With PBEsol, we obtain for a slab model of the (001) surface of NbNi2 (about 11 Å thick (on the ordered crystal's own axes), with W for the outermost Nb) a mean nearest-neighbour (NN) spacing of 2.496 Å, a geometric thickness (center to center of the outermost atoms) of 8.599 Å and a nearest-neighbor distance between a substituted site and the rest of the film of 2.469 Å.
Calculations on neutral Bi_{Te} in Sr3Bi2S4Te2 (space group R-3m) (33-atom cell) with rev-vdW-DF2 (remark: doubtful: the moment doesn't fit the electron count, so bands are partly filled on this k-mesh) yield a net spin magnetization integrated over the cell of 0.556 Bohr magnetons and a maximum atom-resolved spin moment of 0.107 Bohr magnetons.